- amorphous SiO2 with 4.1 OH/nm², band of the torsion of OH bonded to Si (one mode per cell) at the reacting site after the step O-H* + O-MoOCl3* → (O)2MoOCl2* + HCl (earlier: MoOCl4 binds at O-H and loses Cl as HCl), 1.5 nm² supercell: DFT-PBEsol (remark: such values missed their lab check in r2SCAN+rVV10; one small patch, and a learned potential made the glass; another conformer than in r2SCAN+rVV10; the product may have lower forms; less sure, as it couples to atoms that were held) harmonic vibrational wavenumber ν̃ 490 cm-1